Calculated properties

crystal	case	method	remark	intensity-weighted average harmonic wavenumber [1/cm]	0→1 transition wavenumber (Morse oscillator estimate) [1/cm]	harmonic frequency with H replaced by D [1/cm]
α-cristobalite SiO2(101) with 4.9 single silanols per nm²	band of the O-H stretch of OH bonded to Al (2 modes per cell) at the reacting site before the step Al-O-H* + HfCl4 → Al-O-HfCl3* + HCl (earlier: AlMe3 monomer binds at O-H and loses Me as CH4, then H2O replaces the grafted group's Me with OH, releasing CH4 (twice)), 1.6 nm² cell	r2SCAN+rVV10	such values missed their lab check in r2SCAN+rVV10	3887	3703	2831